Computed values

RuAl (ruthenium aluminide) in Pm$\bar{3}$m, solute Ge atoms, rich limits set by the pure elements or spontaneous vacancies, ignoring other compounds / RPBE on r²SCAN geometries (remark: the same calculation in r2SCAN missed its lab check; this route is in doubt) / activation energy for Ru-vacancy-mediated diffusion at equilibrium under Ru-rich conditions, referenced to the most stable site 4.92 eV / Ru-rich equilibrium activation enthalpy of diffusion via V_Al, with its most stable site as the zero of energy 5.07 eV / Al-rich equilibrium activation enthalpy of diffusion via V_Ru, with its most stable site as the zero of energy 1.95 eV / activation energy for Al-vacancy-mediated diffusion at equilibrium under Al-rich conditions, referenced to the most stable site 7.18 eV